Calculated properties

Q: What does HISS give for the (100) surface of SrMg2Rh2 (P4/mbm) (7.8 Å film) (remark: doubtful: it includes the strain energy of another functional's geometry)?
A: The surface energy is 1.33 J/m².

Task: estimate the r²SCAN result for the (110) surface of Ti3Ru (P4/mmm) (8.6 Å film).
Answer: surface energy 2.03 J/m²

Task: estimate the MACE-MPA-0 (machine-learned potential) result for the (101) surface of CaMnSb2 (P4/nmm, tetragonal) (film 4.0 angstroms in thickness) (remark: not the ground state).
Answer: surface energy 0.57 J/m²

Task: estimate the HSE result for the (11-20) surface of RuO3 (P6322) (9.4 Å film) (remark: doubtful: it includes the strain energy of another functional's geometry).
Answer: surface energy 0.19 J/m²

Q: What does EAM (force field) give for the (101) surface of FeNi2 (I4_1/amd, tetragonal) (film 10.3 angstroms in thickness)?
A: The surface energy is 1.97 J/m².

Q: What does WC give for the (100) surface of Pb2SSe (Pmn21) (8.6 Å film) (remark: doubtful: it includes the strain energy of another functional's geometry)?
A: The surface energy is 0.34 J/m².

Task: estimate the r²SCAN result for the (100) surface of Sc4RuCo (I422, tetragonal) (film 15.6 angstroms in thickness).
Answer: surface energy 1.29 J/m²

Q: What does GGA-PBEsol give for the (11-20) surface of Zr2GaC (R-3m) (9.9 Å film)?
A: The surface energy is 2.34 J/m².

Q: What does r²SCAN give for the (001) surface of Ti4C2O (C2/m) (13.9 Å film)?
A: The surface energy is 2.30 J/m².

Q: What does GGA-PBEsol give for the (100) surface of LaPdBi2 (P4/nmm, tetragonal) (film 9.3 angstroms in thickness)?
A: The surface energy is 0.81 J/m².

Q: What does TM give for the (010) surface of La2Cu2O5 (Pbam, orthorhombic) (film 10.4 angstroms in thickness) (remark: doubtful: it includes the strain energy of another functional's geometry)?
A: The surface energy is 0.86 J/m².

Q: What does GGA-PBEsol give for the (110) surface of Ca4ZnAl (P4/mmm, tetragonal) (film 13.0 angstroms in thickness)?
A: The surface energy is 0.66 J/m².

Q: What does r²SCAN give for the (001) surface of BaCaSn (Pnma, orthorhombic) (film 4.8 angstroms in thickness)?
A: The surface energy is 0.47 J/m².

Task: estimate the LDA result for the (110) surface of PdCuZnAl (P4mm, tetragonal) (film 8.6 angstroms in thickness) (remark: doubtful: it includes the strain energy of another functional's geometry).
Answer: surface energy 1.71 J/m²

Task: estimate the SCAN result for the (010) surface of LiC2HO2 (P-1) (4.7 Å film) (remark: doubtful: it includes the strain energy of another functional's geometry).
Answer: surface energy 0.32 J/m²

Q: What does HSE give for the (11-20) surface of CsRbLa2O4 (P-6m2, hexagonal) (film 9.3 angstroms in thickness)?
A: The surface energy is 0.63 J/m².